Computed values

amorphous indium zinc oxide with an atomic In:Zn ratio of 5:1, In atom (neighbours O at 2.03, 2.04, 2.11, 2.24 and 2.44 Å; nearest metal In at 3.00 Å; 3.77 Å from the defect) at an O vacancy holding one H (charge 0; as H on metal; the missing O was bonded to 4 In; nearest metals In at 1.8 Å, In at 2.4 Å, In at 2.7 Å, In at 2.7 Å and Zn at 3.4 Å) / HSE06 on r2SCAN geometries (remark: not checked against measurements; a learned potential made the glass; it may ionize in a larger cell; this method's Ga and In couplings were 30 to 70% too small in two measured radicals; the isotropic part lacks core polarization; this form is never the stable one in HSE06) / isotropic ¹¹⁵In hyperfine coupling: 69.2 MHz / principal ¹¹⁵In hyperfine value (smallest in size): 55.1 MHz / principal ¹¹⁵In hyperfine value (middle in size): 58.3 MHz / principal ¹¹⁵In hyperfine value (largest in size): 94.1 MHz
amorphous-phase InGaZnO₄, In atom (neighbours O at 2.08, 2.12, 2.14 and 2.20 Å; nearest metal Ga at 3.01 Å; 5.13 Å from the defect) with the most spin in its sphere at an O vacancy holding one H (charge 0; as H on metal; the missing O was bonded to 2 Ga and 2 Zn; nearest metals Zn at 1.7 Å, Zn at 2.0 Å, Ga at 2.2 Å, Ga at 2.4 Å and Zn at 3.4 Å) / DFT-r2SCAN (remark: not checked against measurements; a learned potential made the glass; this method's Ga and In couplings were 30 to 70% too small in two measured radicals; the isotropic part lacks core polarization; this form is never the stable one in HSE06) / isotropic ¹¹⁵In hyperfine coupling: 1331 MHz / principal ¹¹⁵In hyperfine value (smallest in size): 1253 MHz / principal ¹¹⁵In hyperfine value (middle in size): 1259 MHz / principal ¹¹⁵In hyperfine value (largest in size): 1482 MHz
amorphous indium gallium oxide with an atomic In:Ga ratio of 1:1, In atom (neighbours O at 2.01, 2.06, 2.09, 2.27 and 2.54 Å; nearest metal Ga at 3.30 Å; 3.92 Å from the defect) at an O vacancy with one H 3.2 Å away (charge 0; as H on metal; the missing O was bonded to 1 In and 2 Ga; the metals nearest to the vacant site are In at 1.6 Å, Ga at 2.0 Å, Ga at 2.7 Å, Ga at 3.5 Å and In at 3.7 Å) / LAK on r2SCAN geometries (remark: not checked against measurements; a learned potential made the glass; the isotropic part lacks core polarization; this form is never the stable one in HSE06) / isotropic ¹¹⁵In hyperfine coupling: 52.4 MHz / principal ¹¹⁵In hyperfine value (smallest in size): 50.1 MHz / principal ¹¹⁵In hyperfine value (middle in size): 50.4 MHz / principal ¹¹⁵In hyperfine value (largest in size): 56.8 MHz